Calculations on tetragonal Ta2NbC2Si (space group I4mm, No. 107) with PBEsol yield a second-order elastic constant C33 of 316.9 GPa, a second-order elastic constant C44 of 73.03 GPa, a ν (Hill average) of 0.281, a speed of sound (longitudinal, polycrystalline) of 5.945 km s⁻¹, a speed of sound (shear waves, polycrystal) of 3.281 km s⁻¹ and an elastic-constant Debye temperature T_D of 453.8 K.